## ZnO (F-43m)
DFT (PBEsol) results
bulk modulus B: 145 GPa
measured: ZnO (wurtzite, P63mc): bulk modulus = 139 GPa (low-temperature limit)